First-principles data

r2SCAN run on tetragonal Al1 B4 Fe10 Mn4 [No. 115] finished: lattice mismatch strain on MgO(001) (best symmetry-preserving match) = 3.6 %, minimum coincidence cell area A_min on MgO(001) for misfit up to 2% = 80 Å², ε_misfit for the best simple lattice match to MgO(001) without symmetry breaking = 3.6 %, epitaxial strain on MgO(001) (best simple match) = 3.6 %